{"formula": "LiMnPd₂", "sg": "Fm-3m", "case": "(110) facet, 8.5 Å thick layer", "xc": "r²SCAN", "remark": "doubtful", "density of states within about 0.2 eV of the Fermi level [states/eV per atom]": 0.300}
{"formula": "Ag₃Au", "sg": "Pmmn", "xc": "GGA-PBE", "density of states within about 0.2 eV of the Fermi level [states/eV per atom]": 0.234}
{"formula": "fluorite-type AuIn₂", "case": "(111) facet, 11.3 Å thick layer", "xc": "GGA-PBEsol", "density of states within about 0.2 eV of the Fermi level [states/eV per atom]": 0.483}
{"formula": "NiAs-type STi", "case": "(10-10) facet, 8.3 Å thick layer", "xc": "GGA-PBE", "density of states within about 0.2 eV of the Fermi level [states/eV per atom]": 1.128}